Simulation summary

When SrLaZnGa (space group No. 216) is calculated with DFT (r2SCAN) (remark: metallic, and in good metals electrons carry most of the heat), the B/G is 1.61, the longitudinal wave velocity is 3.80 km s⁻¹, the vt is 2.21 km s⁻¹, the Debye sound velocity vD is 2.45 km s⁻¹, the ΘD is 241 K and the minimum lattice contribution to the thermal conductivity is 0.50 W/mK. We ran DFT (r2SCAN) on bismuth titanate niobate (space group No. 4) and found that its B/G is 1.38, its longitudinal wave velocity is 4.24 km s⁻¹, its vt is 2.57 km s⁻¹, its Debye sound velocity vD is 2.84 km s⁻¹, its ΘD is 357 K and its minimum lattice contribution to the thermal conductivity is 0.93 W/mK. We ran DFT (r2SCAN) on La₂Ir₃Pd₂B₄ (space group No. 69) (remark: metallic, and in good metals electrons carry most of the heat) and found that its B/G is 2.71, its longitudinal wave velocity is 4.99 km s⁻¹, its vt is 2.48 km s⁻¹, its Debye sound velocity vD is 2.78 km s⁻¹, its ΘD is 338 K and its minimum lattice contribution to the thermal conductivity is 0.92 W/mK. When C25H28O4 (space group P1) is calculated with r2SCAN+rVV10, the B/G is 2.63, the longitudinal wave velocity is 3.86 km s⁻¹, the vt is 1.94 km s⁻¹, the Debye sound velocity vD is 2.17 km s⁻¹, the ΘD is 318 K and the minimum lattice contribution to the thermal conductivity is 1.0 W/mK. We ran DFT (r2SCAN) on SmCd2 (space group P6/mmm) (remark: metallic, and in good metals electrons carry most of the heat) and found that its B/G is 1.88, its longitudinal wave velocity is 3.43 km s⁻¹, its vt is 1.91 km s⁻¹, its Debye sound velocity vD is 2.13 km s⁻¹, its ΘD is 217 K and its minimum lattice contribution to the thermal conductivity is 0.47 W/mK. When CaLaPd4Ga2 (space group P-6m2) is calculated with DFT (r2SCAN) (remark: metallic, and in good metals electrons carry most of the heat), the B/G is 2.57, the longitudinal wave velocity is 3.87 km s⁻¹, the vt is 1.96 km s⁻¹, the Debye sound velocity vD is 2.20 km s⁻¹, the ΘD is 241 K and the minimum lattice contribution to the thermal conductivity is 0.59 W/mK. We ran r2SCAN+rVV10 on Ba6In2OF (space group Fm-3m) (remark: metallic, and in good metals electrons carry most of the heat) and found that its B/G is 1.84, its longitudinal wave velocity is 3.19 km s⁻¹, its vt is 1.79 km s⁻¹, its Debye sound velocity vD is 1.99 km s⁻¹, its ΘD is 185 K and its minimum lattice contribution to the thermal conductivity is 0.36 W/mK. We ran DFT (r2SCAN) on CaPd₂Si (space group No. 62) (remark: metallic, and in good metals electrons carry most of the heat) and found that its B/G is 2.62, its longitudinal wave velocity is 5.00 km s⁻¹, its vt is 2.52 km s⁻¹, its Debye sound velocity vD is 2.82 km s⁻¹, its ΘD is 323 K and its minimum lattice contribution to the thermal conductivity is 0.82 W/mK.